crystal & symmetry & system & functional & result \\
\hline
(11$\bar{2}$0)-oriented SrSn$_2$Ge$_2$ surface & #164 & 9.6 Å thin film & MS0 & E$_{vac}$ − E$_F$ 3.78 eV \\
In$_2$GaP$_3$ & #8 & neutral Ga vacancy (VGa) (site 1 of 2), 36 atoms/cell & DFT-HSE06 & computed largest eigenvalue gap in the neighborhood of the Fermi level 1.483 eV; computed HOMO-LUMO energy gap ΔE$_{HL}$ 0.000 eV \\